crystal	space group	case	theory	net spin moment of the cell [μB]	largest spin moment on one atom [μB]
TiPBr	P3m1	silicon-for-phosphorus substitution, sublattice concentration 1/9	rVV10	1	0.153